Simulation summary

rev-vdW-DF2 predicts that the reaction SiHCl3* → SiHCl2* + Cl* on Si-terminated PtSi(011) (axes b < a < c) precovered with 3.8 CH2CHCH2 per nm² (in-plane cell area 1.58 nm²) (remark: the barrier may be too high, as the path starts above the reactants' lowest state; the layer rearranges into a higher form than its reference, and a lower one may exist; DFT didn't follow the whole path) has a Si-Cl distance in the transition state (breaking bond) of 2.15 Å, a magnitude of the transition state's imaginary frequency (rigid slab) of 95 cm-1, a net Bader charge on the adsorbate in the transition state of -0.35 e and a zero-point correction to the forward barrier of -0.03 eV.